Simulation summary

## gaseous HfCp2H, name: bis(cyclopentadienyl)hydridohafnium
binary-encounter-Bethe (BEB) theory on Hartree-Fock orbitals with an ωB97M-V threshold results
remark: not checked against measurements; Hartree-Fock's electronic state may differ from DFT's
electron-impact total ionization cross section (TICS) at 50 eV: 25.8 Å²
electron-impact total ionization cross section (TICS) at 70 eV: 26.9 Å²
electron-impact total ionization cross section (TICS) at 100 eV: 25.9 Å²
electron-impact total ionization cross section (TICS) at 200 eV: 20.2 Å²
electron-impact total ionization cross section (TICS) at 500 eV: 11.8 Å²
electron-impact total ionization cross section (TICS) at 1000 eV: 7.12 Å²